## CoGeH3 [Cmcm], on the lattice of CoSnH3
LDA results
remark: doubtful
magnetization M: 0.00 μ_B/atom

## CuSbSeTe [P3m1]
SevenNet-l3i5 (machine-learned potential) results
remark: without LO-TO splitting
maximum zone-center phonon frequency (no LO-TO splitting): 215 cm⁻¹

## Sr<sub>2</sub>NbTiO<sub>6</sub> [P4/mmm, #123]
revTPSS results
computed electronic band gap: 0.00 eV

## RbCaCo<sub>4</sub>P<sub>4</sub> [P4/mmm, #123]
PBE results
a: 3.704 Å
lattice parameter c: 12.47 Å

## In3GaO6 [R3]
CHGNet 0.3.0 (machine-learned potential) results
V/N: 12.4 Å³/atom

## MgBi<sub>2</sub>TiS<sub>6</sub> [R3, #146]
PET-OMat-S (machine-learned potential) results
ΔH<sub>f</sub>: -0.80 eV/atom

## SnGe2O6 [C222], on the lattice of SnSi2O6
HSE06@PBE results
computed electronic band gap: 4.81 eV

## Ga<sub>5</sub>AlP<sub>6</sub> [Cm, #8], +2% (001) biaxial strain
PBEsol results
CBM effective mass: 0.16 m_0